Calculated properties

PBEsol gives Al0.67Sc0.33N in the flat-layer P6_3/mmc-type hexagonal structure (planarity imposed), 4.17% of cation sites occupied by In (zero stress, one Al30Sc16In2N48 special quasirandom structure (SQS)) (remark: not checked against measurements) an energy relative to the wurtzite phase of 56.4 meV per formula unit.

LAK on r2SCAN geometries predicts that an O atom (bonded to 4 In; 3.03 Å from the defect) at interstitial H (charge -1; as a hydroxyl; nearest metals Ga at 2.4 Å, Ga at 2.6 Å, Zn at 2.6 Å, In at 2.7 Å and In at 2.8 Å) in amorphous In-Ga-Zn oxide (In:Ga:Zn = 5:1:3) (remark: such values missed their lab check; a learned potential made the glass; it may ionize in a larger cell; metals trap two of the electrons, and in HSE06 such forms are almost never as stable as charge +1; includes a lasting rearrangement of the glass; the sign means little, as η is near 1) has a quadrupole coupling C_Q of ¹⁷O of 1.34 MHz.

harmonic transition-state theory on rev-vdW-DF2 predicts that *CH3CH → *CH2CH + *H on C54-TiSi2(111) (Si-terminated) (remark: this method missed its lab check on barriers) has a log10 of the forward rate constant in s⁻¹ (200 °C) of 7.4, a log10 of the forward rate constant in s⁻¹ (300 °C) of 8.3, a log10 of the forward rate constant in s⁻¹ (400 °C) of 9.0 and a log10 of the backward rate constant in s⁻¹ (300 °C, per site at unit coverages) of 7.9.

transition-state theory on HSE06-D3(BJ)//r2SCAN+rVV10 (no better than guessing on published processes) gives the initial uptake of bis(ethylcyclopentadienyl)ruthenium after the inhibitor bis(dimethylamino)dimethylsilane (100 Pa; a layer with a one-molecule gap in each cell wherever it stays, which leaves SiOCH with none) on OH-terminated Cu2O(100) (5.6 bridging groups per nm², a model for native Cu oxide) relative to methyl-terminated amorphous SiO2 (2.8 Si-CH3 and 1.4 OH per nm², a model for SiOCH) (at 10 Pa precursor) (remark: r2SCAN+rVV10 missed its lab check on sticking probabilities; first steps on ideal surfaces, not a film's selectivity; one patch of a glass that a learned potential made; the limits are for a further step that takes 1 s or no time; the slab may have a lower form; this approach missed its lab check on selectivity; uptake on SiOCH may be too high; uptake on oxidised Cu is rough) a lower limit of log10 of the uptake rate on oxidised Cu over that on SiOCH (150 °C) of 10.4 and a upper limit of log10 of the uptake rate on oxidised Cu over that on SiOCH (150 °C) of 22.8.

r2SCAN+rVV10 gives the reaction Ta(NtBu)(NMe2)3 → TaC10H27N4* (in which the surface's N-Si bond parts; Ta(NtBu)(NMe2)3 = (tert-butylimido)tris(dimethylamido)tantalum) on amorphous Si3N4 with 4.3 NH2 and 4.3 NH per nm² (1.16 nm² cell) (remark: one patch of a glass that a learned potential made; the slab has a lower form) a Bader charge of the reacting Si atom at the transition state of 3.09 e.

PBEsol on r2SCAN+rVV10 geometries predicts that the Ruddlesden-Popper phase Ca2TiO4 ((001) film, +2% epitaxial strain, P42/ncm phase, ideal RP cell axes, a ≤ b) (remark: not checked against measurements) has a mean Born effective charge of O along a of -2.86 e, a mean Born effective charge of O along b of -2.86 e and a mean Born effective charge of O along c of -2.63 e.

r2SCAN predicts that the antipolar Pbca phase of Hf0.5Zr0.5O2 with 6.25% cation-site Ta and 3.12% anion-site N substitution (zero stress, one Hf15Zr15Ta2O62N2 special quasirandom structure (SQS)) (remark: not checked against measurements) has a shortest edge of the pseudocubic cell of 5.018 Å, a middle edge of the pseudocubic cell of 5.078 Å and a longest edge of the pseudocubic cell of 5.240 Å.

RPBE ΔSCF on r2SCAN+rVV10 geometries predicts that a surface Co atom (bonded to 7 Si, and to Si of the adsorbate; 0.6 Å below the adsorbate-free surface's top heavy atom) beside intact adsorbed Si(OEt)4 on bare CoSi2(111), ending in a Si-Co-Si trilayer (coverage 0.91 per nm²) (remark: its lab check passed, but had no case like this; its calibration, in a metal, may not carry over) has a core-level Co 2p3/2 binding energy (from the Fermi level, calibrated to one measured line) of 778.91 eV.

r2SCAN ΔSCF on r2SCAN+rVV10 geometries predicts that a surface Zr atom (bonded to 6 O, and to F of the adsorbate; 1.4 Å below the adsorbate-free surface's top heavy atom) beside intact adsorbed hexafluoroacetylacetone (enol) on bare monoclinic ZrO2(-111) (coverage 0.75 per nm²) (remark: its lab check passed, but had no case like this; its calibration, in a metal, may not carry over; at best metastable, as a reacted form is lower; less sure for a transition metal in a compound) has a core-level Zr 3d5/2 binding energy (from the vacuum level of the adsorbate-free surface, calibrated to one measured line) of 186.89 eV.

rev-vdW-DF2 predicts that AlH on the γ-TiAl(110) surface terminated by Al (remark: this method missed its lab check) has a formation energy (against Al(s) and H2(g)) of -0.49 eV.

LDA on r2SCAN geometries predicts that slip by 1/3[-12-10] on (10-11) in Y (P63/mmc) (remark: not checked against measurements) has a unstable stacking fault energy (relaxed only along the normal) of 433 mJ/m².

ωB97X-D3(BJ) gives gaseous SnF4(py)⁺ (doublet, in loosely held pieces, cation of: tetrafluoro(pyridine)tin) a zero-point energy of 2.632 eV.

LAK + Landauer transport gives the Al-enriched APB on (1 0 0) with fault vector 1/2[1 -1 1] in CsCl-type OsAl (remark: the same calculation in r2SCAN missed its lab check on pure metals' clean boundaries) a specific resistance of 2.95 fΩ m², a mean electron reflection probability of 78.7 % and a Landauer conductance per area of 0.2668 ×10¹⁵ S/m².

LAK on r2SCAN geometries gives a Ga atom (bonded to 4 O at 1.84 to 1.91 Å) in amorphous phase of In-Ga-Zn-O with 3:1:2 cation stoichiometry (pristine structure from quench run 3) (remark: such values missed their lab check; a learned potential made the glass; the sign means little, as η is near 1) a quadrupole coupling C_Q of ⁷¹Ga of -14.7 MHz.

DD-RSH-CAM gives the Fe(Ga) defect in ordered Ga0.125Al0.875N (Cm, no. 8) (alloy with ordered site occupancies) (remark: this method missed its lab check on levels) a zero phonon line (hole capture at charge -1) of 4.14 eV, a relaxation energy (hole capture at charge -1) of 0.79 eV, a mean phonon energy (hole capture at charge -1) of 87 meV, a lower bound on the Huang Rhys factor (hole capture at charge -1) of 9.1, a classical barrier to nonradiative capture (hole capture at charge -1) of 3.53 eV and an emission peak if radiative (hole capture at charge -1) of 3.35 eV.

harmonic transition-state theory on RPBE//rev-vdW-DF2 predicts that conversion of the ring species cyclo[CH2CH2CH2CH2CH2CH]* to cyclo[CH2CH2CH2CH2CHCH]* with release of H* onto W(110) has a log10 of the forward rate constant in s⁻¹ (200 °C) of 9.4, a log10 of the forward rate constant in s⁻¹ (300 °C) of 10.0, a log10 of the forward rate constant in s⁻¹ (400 °C) of 10.4 and a log10 of the backward rate constant in s⁻¹ (300 °C, per site at unit coverages) of 4.0.